Computed values

## TaCoNiAl$_5$ in Pmm2, no. 25
HSE06 hybrid DFT results
E$_{form}$: -0.30 eV atom⁻¹

## BaLi$_4$Y$_4$ in I4/mmm, no. 139
MS1 results
remark: doubtful: it includes the strain energy of another functional's geometry
E$_{form}$: 0.31 eV atom⁻¹

## SrCoPdO$_6$ in P312, no. 149
r2SCAN meta-GGA results
E$_{form}$: -1.20 eV atom⁻¹

## Ta$_2$Co$_3$NiSi$_4$ in C222, no. 21
HSE06 hybrid DFT results
remark: doubtful: the cell isn't fully relaxed
E$_{form}$: -0.44 eV atom⁻¹

## Sr2Zn3Ga4Si in P-4m2
DFT (PBEsol) results
E$_{form}$: -0.35 eV atom⁻¹

## Fe5Al2Si in Fmmm
HSE06 hybrid DFT results
remark: doubtful: it includes the strain energy of another functional's geometry
E$_{form}$: 0.21 eV atom⁻¹

## SrAgSn in P$\bar{6}$m2, no. 187
r²SCAN+D3(BJ)-ATM results
E$_{form}$: -0.57 eV atom⁻¹

## ordered Ga$_{0.125}$Al$_{0.875}$As in Pmm2, no. 25
SCAN results
remark: doubtful: it includes the strain energy of another functional's geometry
E$_{form}$: -0.57 eV atom⁻¹

## Mn$_5$CoZn$_4$ in P4/mmm, no. 123
r²SCAN+rVV10 results
E$_{form}$: -0.16 eV atom⁻¹

## copper manganese tin sulfide (Cu$_2$MnSnS$_4$) in Fmm2, no. 42
DFT (PBEsol) results
E$_{form}$: -0.42 eV atom⁻¹

## SrAuBi in P4/nmm, no. 129
r²SCAN+SOC results
remark: doubtful: it includes the strain energy of another functional's geometry
E$_{form}$: -0.70 eV atom⁻¹

## tantalum(V) oxide (Ta$_2$O$_5$) in Cmmm, no. 65
r2SCAN meta-GGA results
E$_{form}$: -3.10 eV atom⁻¹
experiment: Ta2O5 (β, orthorhombic): formation enthalpy = -2045.3 kJ/mol

## Rb$_2$ZrBr$_6$ in Fm$\bar{3}$m, no. 225
r2SCAN meta-GGA results
E$_{form}$: -1.99 eV atom⁻¹

## NaBe$_4$As$_3$ in P4/mmm, no. 123
r2SCAN meta-GGA results
E$_{form}$: -0.30 eV atom⁻¹

## Sc3InGa2N6 in Amm2
r2SCAN meta-GGA results
E$_{form}$: -1.10 eV atom⁻¹

## TiMo3S4Se4 in P3m1
optB88-vdW results
remark: doubtful: it includes the strain energy of another functional's geometry
E$_{form}$: -0.96 eV atom⁻¹